With ωB97M-V//r2SCAN+rVV10, we obtain for Hf(OEt)4 adsorbed on hydroxylated α-Al2O3(0001), with 15.3 bridging OH per nm² (coverage 0.73 per nm², intact) (remark: not checked against measurements; counts from the monomer, though the vapour can be largely dimers) an energy of adsorption, negative when adsorption is favorable of -2.07 eV.
Calculations on F2 adsorbed on a free monolayer of MoS2 (coverage 0.72 per nm², intact) with ωB97M-V//r2SCAN+rVV10 (remark: not checked against measurements; at best metastable, as a reacted form is lower in r2SCAN+rVV10) yield an energy of adsorption, negative when adsorption is favorable of -0.11 eV.
Calculations on SiCl4 adsorbed on the α-cristobalite SiO2 (101) surface (4.9 single silanols nm⁻²) (coverage 0.61 per nm², intact) with HSE06-D3//r2SCAN+rVV10 (remark: the same calculation in r2SCAN+rVV10 missed its lab check) yield an energy of adsorption, negative when adsorption is favorable of -0.49 eV.
With RPBE-D3//r2SCAN+rVV10, we obtain for GaEt3 adsorbed on bare β-Ga2O3(010) (coverage 0.73 per nm², intact) (remark: not checked against measurements; the surface is metastable, as it has a lower form; at best metastable, as a reacted form is lower in r2SCAN+rVV10) an energy of adsorption, negative when adsorption is favorable of -1.48 eV.
With rev-vdW-DF2, we obtain for SiHMe(OEt)2 adsorbed on bare Cu(111) (coverage 0.67 per nm², intact) (remark: the same calculation in r2SCAN+rVV10 missed its lab check) an energy of adsorption, negative when adsorption is favorable of -0.88 eV.
Calculations on PF3 adsorbed on Rh(111) with an P precoverage of 5.1 nm⁻² (1.57 nm² cell) with rev-vdW-DF2 (remark: this method missed its lab check on clean surfaces; the surface itself rearranges) yield an Ead (negative = bound) of -1.45 eV.
With r2SCAN+rVV10, we obtain for Cr(CO)6 adsorption on Si(100)-2×1 with a single Cl on each atom of every dimer (coverage 0.85 per nm², intact) (remark: not checked against measurements) an energy of adsorption, negative when adsorption is favorable of -0.32 eV.
Calculations on HNEtMe adsorbed on amorphous HfO2 with 6.7 OH per nm² (coverage 0.84 per nm², intact) with HSE06-D3//r2SCAN+rVV10 (remark: not checked against measurements; one small patch, and a learned potential made the glass) yield an energy of adsorption, negative when adsorption is favorable of -1.41 eV.
Calculations on SiHCl3 adsorbed on the chlorine-terminated Si0.5Ge0.5(100) surface with a (2×1) dimer reconstruction and a single Cl on each dimer atom (coverage 0.82 per nm², intact) with HSE06-D3//r2SCAN+rVV10 (remark: not checked against measurements; one random arrangement of the alloy) yield an energy of adsorption, negative when adsorption is favorable of -0.36 eV.
With optB88-vdW//rev-vdW-DF2, we obtain for CH2NH adsorbed on Ni(111) (remark: the same calculation in rev-vdW-DF2 missed its lab check) an Ead (negative = bound) of -1.24 eV and a formation energy E_f with respect to gaseous CH4, NH3 and H2 of 1.11 eV.
Calculations on Ru(0001) with adsorbed AlH2F with optB88-vdW//rev-vdW-DF2 (remark: the same calculation in rev-vdW-DF2 missed its lab check) yield an Ead (negative = bound) of -3.36 eV and a formation energy with Al(s), HF(g) and H2(g) as reference states of -4.03 eV.
With r2SCAN+rVV10, we obtain for pyridine adsorbed on bare anatase TiO2(101) (coverage 0.86 per nm², intact) an energy of adsorption, negative when adsorption is favorable of -1.35 eV.
With rev-vdW-DF2, we obtain for WCl6 over Ir(111) partly covered by a (2×2) O adlayer of one-quarter monolayer in fcc threefold hollows (coverage 0.98 per nm², intact) (remark: not checked against measurements; partly dissociated, with a bond stretched by over 18%; at best metastable, as a reacted form is lower in r2SCAN+rVV10) an energy of adsorption, negative when adsorption is favorable of -1.08 eV.
With HSE06-D3//r2SCAN+rVV10, we obtain for β-phase Si3N4(0001) with 6.0 NH2 and 6.0 NH per square nanometre and CF adsorbed on it (coverage 0.67 per nm², intact) (remark: not checked against measurements; at best metastable, as a reacted form is lower in r2SCAN+rVV10) an energy of adsorption, negative when adsorption is favorable of -1.24 eV.
Calculations on MoOCl4 adsorbed on Mo(110) with an O precoverage of 5.3 nm⁻² (1.12 nm² cell) with RPBE//rev-vdW-DF2 (remark: the same calculation in rev-vdW-DF2 missed its lab check on clean surfaces; the layer rearranges into a higher form than its reference, and a lower one may exist; an adsorbed state may be short-lived; it may split as it lands) yield an Ead (negative = bound) of -2.55 eV and a shift in adsorption energy vs. the clean surface (positive if weaker) of 1.33 eV.
Calculations on Cl2 adsorbed on hydroxylated bixbyite Y2O3(111), with 3.1 bridging OH per nm² (coverage 0.52 per nm², intact) with ωB97M-V//r2SCAN+rVV10 (remark: not checked against measurements; partly dissociated, with a bond stretched by over 18%) yield an energy of adsorption, negative when adsorption is favorable of -0.86 eV.
With r2SCAN+rVV10, we obtain for HCOOH adsorbed on bare RuAl(110) (coverage 1.00 per nm², intact) (remark: this method missed its lab check; at best metastable, as a reacted form is lower in r2SCAN+rVV10) an energy of adsorption, negative when adsorption is favorable of -1.05 eV.
With vdW-DF2, we obtain for CF adsorbed on bare W(110) (coverage 0.88 per nm², intact) (remark: the same calculation in r2SCAN+rVV10 missed its lab check) an energy of adsorption, negative when adsorption is favorable of -4.77 eV.
With vdW-DF2, we obtain for the HCHO/TiN(100) adsorption system with a bare substrate (coverage 0.86 per nm², intact) (remark: the same calculation in r2SCAN+rVV10 missed its lab check) an energy of adsorption, negative when adsorption is favorable of -1.30 eV.
Calculations on atomic Cl on H/Ge(111) with a single H bonded to each top Ge atom (coverage 0.80 per nm²) with ωB97M-V//r2SCAN+rVV10 (remark: not checked against measurements; at best metastable, as a reacted form is lower in r2SCAN+rVV10; a bond of the surface opens) yield an energy of adsorption, negative when adsorption is favorable of -1.23 eV and an E(adsorbate/surface) − E(surface) − ½E(Cl2) of 0.02 eV.
Calculations on SiH2(NHtBu)2 adsorbed on hydroxylated monoclinic ZrO2(-111), with 4.5 bridging OH per nm² (coverage 0.75 per nm², intact) with r2SCAN+rVV10 (remark: not checked against measurements; a bond of the surface opens) yield an energy of adsorption, negative when adsorption is favorable of -1.86 eV.
With r2SCAN+rVV10//rev-vdW-DF2, we obtain for Al/Sc-terminated Al3Sc(111) with adsorbed CH3OH (remark: the same calculation in rev-vdW-DF2 missed its lab check) an Ead (negative = bound) of -0.98 eV and a formation energy E_f with respect to gaseous CH4, H2O and H2 of 0.30 eV.